Simulation summary

OH-functionalized amorphous SiO$_2$ (4.1 groups/nm²), reaction O-Si(NCO)3* + H2O → O-Si(NCO)2(OH)* + HNCO (co-reactant's ligand exchange; following O-H* + Si(NCO)4 → O-Si(NCO)3* + HNCO; the grafted Si is bonded to one O of the surface), simulation cell of area 1.45 nm² by HSE06-D3(BJ)//r2SCAN+rVV10 (remark: one patch of a glass that a learned potential made) => lowest unoccupied level of the slab (after the step, with any gaseous product gone, relative to vacuum) -1.56 eV